Computed values

We ran r2SCAN+rVV10 on HfTiSbSe6 (C2/m) and found that its formation energy is -1.0 eV per atom.

When akimotoite (MgSiO3) is calculated with PBEsol, the formation energy is -2.8 eV per atom. Measurements on it find a formation enthalpy of -1509 kJ/mol (akimotoite, 298 K).

We ran r2SCAN+U on MgCoPdO3 (P2/m) (spin polarisation off) and found that its formation energy is -1.7 eV per atom.

We ran r2SCAN+rVV10 on Ag3GaI4 (P1) and found that its formation energy is -0.3 eV per atom.

When NbF (Cmmm) is calculated with r²SCAN, the formation energy is -1.6 eV per atom.

We ran r²SCAN on Ba5TbTe3 (Cm) and found that its formation energy is -1.2 eV per atom.

When Ta3V (Pmm2) is calculated with r²SCAN, the formation energy is 0.0 eV per atom.

We ran r²SCAN on AgRuTaO5 (Pc) and found that its formation energy is -1.8 eV per atom.

When ZrGe2N4 (R-3m) is calculated with r²SCAN, the formation energy is -0.6 eV per atom.

When TiGe2N4 (P-3m1) (spin polarisation off) is calculated with r²SCAN, the formation energy is -0.6 eV per atom.

We ran r²SCAN on Cs5NiPt3 (P-62m) and found that its formation energy is 0.1 eV per atom.

When ZnHfO3 (P63mc) is calculated with r²SCAN, the formation energy is -2.8 eV per atom.